DFT results

Q: What does r2SCAN give for a (10-10)-oriented trigonal Ti2ZrN3 surface (space group P-3m1, No. 164) (film 8.0 angstroms in thickness)?
A: The work function is 4.04 eV.

Q: What does LDA give for a (110)-oriented orthorhombic MoTiSi4 surface (space group F222, No. 22) (film 8.1 angstroms in thickness)?
A: The work function is 4.52 eV.

Q: What does PBEsol give for a (311) thin film of Au (with a thickness of about 9 Å)?
A: The work function is 5.15 eV.

Task: estimate the PBEsol result for a (100) slab of löllingite (FeAs2) (film 7.9 angstroms in thickness).
Answer: work function 4.77 eV